Computed values

r2SCAN meta-GGA gives Ga2KRbF8 [I-4] an E_f of -2.96 eV/atom.
r2SCAN meta-GGA predicts that Ta3Nb3Ir2 [Pmm2] has an E_f of -0.52 eV/atom.
r2SCAN meta-GGA predicts that Ca3C3I2 [Cmcm] has an E_f of -0.79 eV/atom.
r2SCAN+rVV10 gives HgCs4Cl6 [P4/mnc] an E_f of -1.95 eV/atom.
r2SCAN+rVV10 predicts that C2H9N4O4P [Cc] has an E_f of -0.80 eV/atom.
r2SCAN meta-GGA predicts that Nb3Li2NaN6 [C2/m] has an E_f of -1.04 eV/atom.
r2SCAN meta-GGA gives AgH3C5O3S [P-1] an E_f of -0.36 eV/atom.
r2SCAN meta-GGA predicts that SnLaCa2N [P4/mmm] has an E_f of -1.16 eV/atom.
r2SCAN meta-GGA gives CoLaP2 [P4/nmm] an E_f of -1.03 eV/atom.
r2SCAN meta-GGA gives InAgPtPd [F-43m] an E_f of -0.38 eV/atom.
r2SCAN meta-GGA predicts that PtRh3Ba2Sb4 [P-4m2] has an E_f of -0.80 eV/atom.
r2SCAN meta-GGA predicts that Sn2ZnMgSr [I-4m2] has an E_f of -0.42 eV/atom.